Computed values

nickel trifluoride(112̄0) slab (R3̄, #148), 4.8 Å thick film by vdW-DF -> largest on-site spin moment 0.819 μ_B
orthorhombic beryllium silicon nitride (Pna2₁, #33), Cl incorporated on the N sublattice (Cl_N) (site 1 of 2), Cl doping level: 12.5% by HSE06 -> a-axis length 5.184 Å, b 5.902 Å, lattice parameter c 4.816 Å, ⟨d_NN⟩ (dopant site, 4-fold coordination) 2.250 Å, change in average atomic volume 11.11 %
Ni₂AgSn₄ (C2/m, #12) by PBEsol -> density of states within about 0.4 eV of the Fermi energy 0.372 states/eV per atom
Pb₂SBr₂ (Cmcm, #63), atomically thin sheet, 1-layer by rev-vdW-DF2 -> cleaving energy 0.42 J m-2
titanium nitride by LDA (VWN) -> density of states within about 0.4 eV of the Fermi energy 0.411 states/eV per atom
Ba₂CuGeSi₂ (Fmmm, #69), neutral Cu vacancy (V_Cu), 24-atom simulation cell, with respect to the elemental phases by HSE06 (remark: doubtful: it includes the strain energy of another functional's geometry) -> formation energy E_f 1.21 eV
Cs₃Ag₃P₂ (R3̄m, #166), neutral Cs self-interstitial (Csᵢ), simulation box of 32 atoms by r2SCAN -> calculated widest DOS gap near the Fermi level E_F 1.619 eV, calculated electronic gap between occupied and empty levels 0.000 eV
V5InB2 (Immm) by HSE06 -> ΔE_f -0.30 eV atom⁻¹